Simulation summary

PET-OMat-S+D3(BJ) (machine-learned potential) run on Na2In2SiS6 (space group Cc), neutral Na vacancy (5-fold site), 44-atom cell, from the pure elements finished: formation energy = 3.00 eV
r2SCAN meta-GGA run on Ti₆AlCdP (space group P6̄2c) finished: volume = 16.8 Å³ per atom
DFT-LDA run on MgCd₄S₂Te₃ (space group R3m), point defect Zn_Cd (site 3 of 4), doped with 25% zinc finished: calculated gap between filled and empty levels = 0.000 eV
r2SCAN meta-GGA run on Ti₂WGe₂ (space group P4/mbm), neutral point defect V_Ti, 30-atom supercell, referenced to the pure elements finished: formation energy = 2.95 eV